First-principles data

Task: estimate the GGA-PBEsol result for CdSnSe₂ (P4/mmm, no. 123).
Answer: softest optical mode frequency at q = 0 (negative if unstable) 40.62 cm⁻¹

Task: estimate the PBEsol+D3 result for AgIn₂AsS₂ (I-4m2, no. 119) (under 1 GPa).
Answer: softest optical mode frequency at q = 0 (negative if unstable) 33.22 cm⁻¹

Q: What does GGA-PBEsol give for Sn4SiGe5 (R3m) (at 0.5 GPa)?
A: The softest optical mode frequency at q = 0 (negative if unstable) is 28.09 cm⁻¹.

Q: What does PET-MAD-S 1.6 (machine-learned potential) give for ZrCuGaAl (Pmmm, no. 47)?
A: The softest optical mode frequency at q = 0 (negative if unstable) is 88.89 cm⁻¹.

Task: estimate the r²SCAN result for BaPt₄Cd (F-43m, no. 216) (biaxial ε∥ = -2%, (001) plane).
Answer: softest optical mode frequency at q = 0 (negative if unstable) 57.43 cm⁻¹

Task: estimate the r²SCAN result for hexagonal Mn₃Ge (P6₃/mmc, no. 194) (uniaxial strain ε = -1.5% along [0001]).
Answer: softest optical mode frequency at q = 0 (negative if unstable) 111.8 cm⁻¹

Q: What does HSE give for BaPdBiO₆ (P312, no. 149) (remark: doubtful: the run may have ended in a false, metastable or unconverged electronic or spin state)?
A: The softest optical mode frequency at q = 0 (negative if unstable) is -678.8 cm⁻¹.

Q: What does PET-MAD-S 1.6 (machine-learned potential) give for Ba2Zn2AsSbF2 (P4mm)?
A: The softest optical mode frequency at q = 0 (negative if unstable) is 63.81 cm⁻¹.

Q: What does HSE06+D3(BJ) give for Hf₂GeS₄Se₂ (Cm, no. 8) (uniaxial [010] strain of -1.5%, laterally clamped)?
A: The softest optical mode frequency at q = 0 (negative if unstable) is 55.97 cm⁻¹.

Q: What does r²SCAN give for Sr₂MnSnO₆ (I4/m, no. 87) (biaxial ε∥ = +2.4%, (001) plane)?
A: The softest optical mode frequency at q = 0 (negative if unstable) is -96.69 cm⁻¹.

Task: estimate the r²SCAN result for VTl₂F₄ (I4/mmm, no. 139).
Answer: softest optical mode frequency at q = 0 (negative if unstable) 35.19 cm⁻¹

Q: What does GGA-PBEsol give for MgSc₂SeSTe₂ (P1, no. 1)?
A: The softest optical mode frequency at q = 0 (negative if unstable) is 43.71 cm⁻¹, the average electronic part of the relative permittivity is 6.347 and the directionally averaged long-wavelength refractive index is 2.519.